Calculated properties

* non-crystalline Ta$_2$O$_5$-SrO (44.9 mol% Ta$_2$O$_5$, balance SrO): r²SCAN (remark: a learned potential made the glass) static dielectric constant 16.1
* amorphous C54H30B16 at 2.234 g/cm³: r²SCAN+rVV10 (remark: a learned potential made the glass) elastic modulus 262 GPa, ⟨CN⟩ 3.74, mean bond length ⟨d⟩ 1.551 angstrom, per-atom formation energy 0.272 eV atom⁻¹, P 10 GPa
* non-crystalline HfO$_2$-Nb$_2$O$_5$-La$_2$O$_3$ (16.3 mol% Nb$_2$O$_5$ and 14.4 mol% La$_2$O$_3$, balance HfO$_2$): r²SCAN with HSE06's shift (remark: a learned potential made the glass) theoretical optical band gap (Tauc) 4.46 eV, n at 633 nm 2.118
* non-crystalline Te$_{58.3}$S$_{22.7}$Ga$_{11}$Ge$_8$: r²SCAN+D3 (remark: a learned potential made the glass) ΔE$_{form}$ -0.141 eV atom⁻¹
* non-crystalline In$_2$O$_3$-HfO$_2$-ZnO (35 mol% HfO$_2$ and 25.2 mol% ZnO, balance In$_2$O$_3$): r²SCAN (remark: a learned potential made the glass) static dielectric constant 16.6
* amorphous Si40Se52Te8: r²SCAN+rVV10 (remark: a learned potential made the glass) volumetric mass density 3.335 g/cm3, elastic modulus 17.1 GPa, ⟨CN⟩ 2.80, mean bond length ⟨d⟩ 2.330 angstrom, per-atom formation energy -0.287 eV atom⁻¹
* amorphous Sb19Ge12Te38Se31: r²SCAN+rVV10 (remark: a learned potential made the glass) volumetric mass density 5.233 g/cm3, elastic modulus 17.8 GPa, ⟨CN⟩ 2.53, mean bond length ⟨d⟩ 2.653 angstrom, per-atom formation energy -0.0705 eV atom⁻¹
* non-crystalline Se$_{70.1}$Ge$_{16.5}$S$_{13.4}$: r²SCAN+D3 (remark: a learned potential made the glass) ΔE$_{form}$ -0.0608 eV atom⁻¹